First-principles data

- vapor-phase conversion of RhCl(CO)2 and AlH3 into RhH(CO)2 and AlH2Cl by exchange of ligands: PW6B95-D3(BJ)//ωB97X-D3(BJ) (remark: not checked against measurements) reaction enthalpy ΔHr (298 K) -79.7 kJ mol⁻¹